With VASP (PBE, half hole), we obtain for HO–Si–CH2–Si(O)–CH3 dimers at +1.5% strain a O 1s shift of -0.88 eV and a Si 2p shift of the right atom of 0.96 eV.